Computed values

| formula | space group | case | functional | remark | result |
|---|---|---|---|---|---|
| InSc2N3 | P-3m1 | (10-10) surface, 8.4 Å film | DFT (LDA) | - | ionization energy 4.1 eV |
| (11-20) TiNb3C2N2 surface | P-6m2 | 4.6 Å film | DFT-r2SCAN | - | density of states within about 0.2 eV of the Fermi level 0.776 states/eV per atom |
| InSbSTe2 | R3m | P_Te defect (6-fold site), 1 in 14 | r²SCAN+D4 | doubtful: the cells may differ in a second way, such as a distortion that only some of them made, so their differences needn't come from the stated change | substitution energy 0.7 eV |
| (0001) 4H-germanium surface | - | 6.6 Å film, hydrogen-capped | DFT-PBE | - | calculated band gap 0.7 eV |
| ordered Zr0.5Ti0.5Se2 | P2/m | - | DFT (LDA) | - | density of states within about 0.2 eV of the Fermi level 0.230 states/eV per atom |
| NiPS3 | C2/m | sheet, 2 layers | DFT-r2SCAN | not the ground state | magnetic moment 0.4 μB per atom |
| NbWTe4 | Cm | - | r²SCAN+rVV10 | - | density of states within about 0.4 eV of the Fermi level 0.442 states/eV per atom |
| Ga3AsSb2 | P3m1 | P substituting for Sb (site 2 of 2), 1 in 8 | DFT-PBEsol | - | lattice constant a 4.181 Å; lattice constant c 10.23 Å; mean distance from the doped site to its 4 nearest neighbours 2.408 Å; change in volume per atom -3.021 % |